DFT results

Crystal & Symmetry & Case & Functional & Remark & Result \\
\hline
pristine rhodium (111) substrate & - & Cl atom (bonded to H, and to Rh of the surface) of intact adsorbed HCl, coverage 1.01 per nm² & r2SCAN on r2SCAN+rVV10 geometries & at best metastable, as a reacted form is lower & Bader charge of Cl (ground state) -0.30 e; Bader charge of Cl (with the core hole, counting its charge) 0.09 e; adsorbate's gain of Bader electrons with the core hole (which overstates the charge transfer) 0.59 \\
hcp Ru(10-10) roughened by a half-monolayer strip of its own atoms between two straight steps & - & cut with its top layer 0.78 Å above the next, steps about 12.8 Å apart, 69 Å² surface cell & DFT (r2SCAN) & not checked against measurements & fraction of reflected electrons that keep their in-plane wavevector 0.32; fraction of electrons reflected into another band 0.51 \\
amorphous Al$_2$O$_3$ with 7.2 OH per 100 Å² of surface & - & reaction O-H* + SiMe2(nOct)(NMe2) → O-SiMe2(nOct)* + HNMe2 (SiMe2(nOct)(NMe2) = (dimethylamino)dimethyl(octyl)silane), 2.22 nm² cell & ωB97M-V//r2SCAN+rVV10 & r2SCAN+rVV10 missed its lab check on barriers; a lower path may exist; one patch of a glass that a learned potential made; the slab has a lower form & transition-state energy (relative to the separated reactants) -0.62 eV \\
HfO2 & Pca21 & B on Hf's site, in the growth that favours it most, with chemical potentials relative to the elements of -4.83 eV for B and -9.15 eV for Hf & r2SCAN with HSE06 band edges & not checked against measurements & formation energy with Fermi level at valence band top (charge +3) 0.91 eV; formation energy with Fermi level at valence band top (charge +2) 1.47 eV; formation energy with Fermi level at valence band top (charge +1) 2.15 eV; formation energy with Fermi level at valence band top (charge -1) 4.31 eV; formation energy with Fermi level in mid gap 1.27 eV \\